DFT results

Task: estimate the LAK on r2SCAN geometries result for an O atom (bonded to 3 In and 1 Zn; 3.42 Å from the defect) at an O vacancy (charge 0; the missing O was bonded to 1 In, 1 Ga and 1 Zn; nearest metals Zn at 2.2 Å, In at 2.2 Å, Ga at 2.6 Å, Zn at 3.2 Å and Zn at 3.3 Å) in low-density non-crystalline InGaZnO4 (mass density 5.53 g/cm³) (remark: such values missed their lab check; a learned potential made the glass; it may ionize in a larger cell).
Answer: ¹⁷O C_Q -1.68 MHz

Task: estimate the r²SCAN result for an O atom (bonded to 1 In and 2 Ga; 3.70 Å from the defect) at an O vacancy holding one H (charge +1; as H on metal; the missing O was bonded to 2 In and 1 Ga; nearest metals In at 1.8 Å, In at 2.0 Å, Ga at 2.8 Å, In at 3.6 Å and Ga at 3.7 Å) in amorphous In-Ga-O with In:Ga = 1:1 (remark: such values missed their lab check; a learned potential made the glass; includes a lasting rearrangement of the glass).
Answer: ¹⁷O C_Q 4.68 MHz and electric-field-gradient (EFG) asymmetry η 0.44

Q: What does HSE06 on r2SCAN geometries give for an O atom (bonded to 1 In and 2 Ga; 3.12 Å from the defect) at interstitial H (charge -1; as a hydroxyl; nearest metals Zn at 2.3 Å, In at 2.5 Å, Ga at 2.6 Å, In at 2.8 Å and In at 3.4 Å) in a-InGaZnO (In:Ga:Zn = 3:2:1) (remark: such values missed their lab check; a learned potential made the glass; it may ionize in a larger cell; metals trap two of the electrons, and in HSE06 such forms are almost never as stable as charge +1)?
A: The ¹⁷O C_Q is 5.90 MHz.

Task: estimate the r²SCAN result for an O atom (bonded to 3 In and 1 Ga at 1.84 to 2.41 Å) in a-InGaZnO (In:Ga:Zn = 1:3:2) (undefected host, quenched structure no. 3) (remark: such values missed their lab check; a learned potential made the glass).
Answer: ¹⁷O C_Q -2.62 MHz and electric-field-gradient (EFG) asymmetry η 0.76